DFT results

Q: What does r²SCAN+rVV10 give for Pb on Ge's site in α-GeSe (Pnma)?
A: The nearest-neighbor Pb-Se distance (charge state 0) is 2.84 Å and the Pb displacement from the ideal lattice site, charge state 0 is 0.31 Å.